Calculations on HfZnCu<sub>2</sub>S<sub>4</sub> [I-42m] with GGA-PBEsol yield a shear modulus (VRH average) of 17.24 GPa, an aggregate Young's modulus Y (VRH) of 48.46 GPa, an elastic constant C<sub>11</sub> of 102.3 GPa, an elastic constant C<sub>12</sub> of 85.47 GPa and an elastic constant C<sub>13</sub> of 72.93 GPa.
Calculations on In<sub>2</sub>AuZr [P4/mmm] with MACE-MPA-0 (machine-learned potential) yield a shear modulus (VRH average) of 44.31 GPa, an aggregate Young's modulus Y (VRH) of 115.4 GPa, an elastic constant C<sub>11</sub> of 133.8 GPa, an elastic constant C<sub>12</sub> of 70.63 GPa, an elastic constant C<sub>13</sub> of 79.76 GPa and an elastic constant C<sub>33</sub> of 149.9 GPa.
With PET-MAD-S 1.6 (machine-learned potential), we obtain for GaScF<sub>6</sub> [R-3] a shear modulus (VRH average) of 30.68 GPa, an aggregate Young's modulus Y (VRH) of 63.36 GPa, an elastic constant C<sub>11</sub> of 56.68 GPa, an elastic constant C<sub>12</sub> of -21.91 GPa, an elastic constant C<sub>13</sub> of 23.40 GPa and an elastic constant C<sub>33</sub> of 92.17 GPa.
Calculations on Sc2HfN3 [P-3m1] with PET-OMat-S (machine-learned potential) yield a shear modulus (VRH average) of 161.8 GPa, an aggregate Young's modulus Y (VRH) of 387.8 GPa, an elastic constant C<sub>11</sub> of 435.8 GPa, an elastic constant C<sub>12</sub> of 106.7 GPa, an elastic constant C<sub>13</sub> of 105.9 GPa and an elastic constant C<sub>33</sub> of 422.8 GPa.
With GGA-PBEsol, we obtain for ordered Zr<sub>0.5</sub>Ti<sub>0.5</sub>Al<sub>3</sub> [P4/mmm] a shear modulus (VRH average) of 72.84 GPa, an aggregate Young's modulus Y (VRH) of 179.1 GPa, an elastic constant C<sub>11</sub> of 192.4 GPa, an elastic constant C<sub>12</sub> of 70.99 GPa, an elastic constant C<sub>13</sub> of 68.73 GPa and an elastic constant C<sub>33</sub> of 191.7 GPa.
With GGA-PBEsol, we obtain for TiHfN<sub>2</sub>O [I4mm] a shear modulus (VRH average) of 43.54 GPa, an aggregate Young's modulus Y (VRH) of 120.3 GPa, an elastic constant C<sub>11</sub> of 209.3 GPa, an elastic constant C<sub>12</sub> of 157.2 GPa and an elastic constant C<sub>13</sub> of 130.8 GPa.
Calculations on Tl<sub>4</sub>As<sub>3</sub>Bi [P-43m] with PET-OMAD-S (machine-learned potential) yield a shear modulus (VRH average) of 14.35 GPa, an aggregate Young's modulus Y (VRH) of 38.44 GPa, an elastic constant C<sub>11</sub> of 51.60 GPa, an elastic constant C<sub>12</sub> of 34.20 GPa, an elastic constant C<sub>44</sub> of 20.06 GPa and a Voigt-Reuss-Hill Poisson ratio ν<sub>VRH</sub> of 0.340.
Calculations on ordered AgBTe<sub>1.5</sub>Se<sub>0.5</sub> [C2] with PET-OMat-S (machine-learned potential) yield a shear modulus (VRH average) of 23.27 GPa, an aggregate Young's modulus Y (VRH) of 61.31 GPa, a maximum phonon frequency at Γ (simulation cell) of 526.5 cm⁻¹, a Voigt-Reuss-Hill Poisson ratio ν<sub>VRH</sub> of 0.317, an isotropic aggregate V<sub>P</sub> of 3.735 km s⁻¹ and a polycrystalline shear wave velocity of 1.932 km s⁻¹.